Computed values

We ran DFT (r2SCAN) on Ca7Ge3N2 [Cmmm] and found that its wavelength at the reflectance minimum is 610 nm and its dip reflectance is 35 %.
When MgTi4SnC2 [P-6m2, No. 187] is calculated with DFT (r2SCAN), the mean atoms-in-molecules (AIM) basin volume for Mg is 11.5 Å3, the mean atoms-in-molecules (AIM) basin volume for Ti is 14.0 Å3, the mean atoms-in-molecules (AIM) basin volume for Sn is 25.6 Å3 and the mean atoms-in-molecules (AIM) basin volume for C is 14.0 Å3.
We ran DFT (r2SCAN) on Ni [P63/mmc] and found that its magnetization is 0.81 T and its spin polarisation at the Fermi level is -78 %. Measurements on Ni (Fm-3m) find a saturation magnetisation of 0.609 T (300 K).
We ran DFT (r2SCAN) on La2Cu5Zn [Cmcm, No. 63] and found that its average net Bader charge per La atom is 1.42 e, its average net Bader charge per Cu atom is -0.45 e and its average net Bader charge per Zn atom is -0.61 e.
When Cs6NpO6 [R-3, No. 148] is calculated with DFT (r2SCAN), the density-of-states mass of conduction electrons is 1.4 m_e, the N_C (300 K) is 4.2e+19 per cm³, the CB1–CB2 separation within the CBM spin channel is 0.40 eV, the opposite-spin CB edge relative to the overall CB minimum is 0.00 eV, the valence-band density-of-states effective mass is 21 m_e and the 300 K effective density of valence-band states N_V is 2.4e+21 per cm³.
We ran DFT (r2SCAN) on VIrGe [F-43m, No. 216] and found that its average volume per atom is 16.2 Å³/atom.
When CsDy2Ag3Te5 [Cmcm, No. 63] is calculated with r²SCAN+rVV10, the density-of-states mass of conduction electrons is 0.78 m_e, the N_C (300 K) is 1.7e+19 per cm³, the E_CB2 − E_CB1 is 0.00 eV, the hole effective mass is 0.38 m_e, the valence-band density-of-states effective mass is 0.49 m_e and the 300 K effective density of valence-band states N_V is 8.6e+18 per cm³.
We ran DFT (r2SCAN) on Hf2TiZn3 [P4/mmm, No. 123] and found that its computed bandgap is 0.00 eV.